DFT results

Cu2BeGeTe4 [I-4], holes by r2SCAN + spin-orbit coupling (remark: The undoped crystal's own electrons and holes change the coefficient by 10 μV/K or more up to 10¹⁹ per cm³ at 300 K, up to 10²⁰ at 600 K and up to 10²⁰ at 900 K, and the second set's often at heavier doping and lower temperature too. Those values, of which some even have their sign reversed, hang on the gap, and on giving electrons and holes the same relaxation time. r2SCAN usually makes a gap too narrow. HSE06 gives these bands a gap of 0.52 eV) => Seebeck coefficient at 300 K (doping 1e+18 per cm³) -7 μV/K, Seebeck coefficient at 300 K (doping 1e+19 per cm³) 157 μV/K, Seebeck coefficient at 300 K (doping 1e+20 per cm³) 85 μV/K, Seebeck coefficient at 300 K (doping 1e+21 per cm³) 33 μV/K
AgBiOS [P4/nmm], conduction electrons by HSE06 + spin-orbit coupling => Seebeck coefficient at 300 K (doping 1e+18 per cm³) -333 μV/K, Seebeck coefficient at 300 K (doping 1e+19 per cm³) -152 μV/K, Seebeck coefficient at 300 K (doping 1e+20 per cm³) -52 μV/K
sillenite Bi12GeO20, holes by r2SCAN + spin-orbit coupling => Seebeck coefficient at 300 K (doping 1e+18 per cm³) 622 μV/K, Seebeck coefficient at 300 K (doping 1e+19 per cm³) 424 μV/K, Seebeck coefficient at 300 K (doping 1e+20 per cm³) 231 μV/K, Seebeck coefficient at 300 K (doping 1e+21 per cm³) 80 μV/K
CdZnSeS [P3m1], conduction electrons by HSE06 + spin-orbit coupling => Seebeck coefficient at 300 K (doping 1e+18 per cm³) -259 μV/K, Seebeck coefficient at 300 K (doping 1e+19 per cm³) -98 μV/K, Seebeck coefficient at 300 K (doping 1e+20 per cm³) -26 μV/K
double perovskite Ba2ZnUO6, holes by HSE06 + spin-orbit coupling => Seebeck coefficient at 300 K (doping 1e+18 per cm³) 666 μV/K, Seebeck coefficient at 300 K (doping 1e+19 per cm³) 468 μV/K, Seebeck coefficient at 300 K (doping 1e+20 per cm³) 274 μV/K, Seebeck coefficient at 300 K (doping 1e+21 per cm³) 113 μV/K
ZnGa2SiAs4 [I-42m], conduction electrons by HSE06 + spin-orbit coupling => Seebeck coefficient at 300 K (doping 1e+18 per cm³) -349 μV/K, Seebeck coefficient at 300 K (doping 1e+19 per cm³) -167 μV/K, Seebeck coefficient at 300 K (doping 1e+20 per cm³) -70 μV/K, Seebeck coefficient at 300 K (doping 1e+21 per cm³) -43 μV/K
Ca4Ta2O9 [P-3c1], conduction electrons by HSE06 + spin-orbit coupling (remark: The electrons are so heavy that they may hop rather than move in bands, which the calculation assumes) => Seebeck coefficient at 300 K (doping 1e+18 per cm³) -707 μV/K, Seebeck coefficient at 300 K (doping 1e+19 per cm³) -509 μV/K, Seebeck coefficient at 300 K (doping 1e+20 per cm³) -318 μV/K, Seebeck coefficient at 300 K (doping 1e+21 per cm³) -153 μV/K
BaIn2O4 [Pnma], conduction electrons by r2SCAN + spin-orbit coupling => Seebeck coefficient at 300 K (doping 1e+18 per cm³) -329 μV/K, Seebeck coefficient at 300 K (doping 1e+19 per cm³) -147 μV/K, Seebeck coefficient at 300 K (doping 1e+20 per cm³) -44 μV/K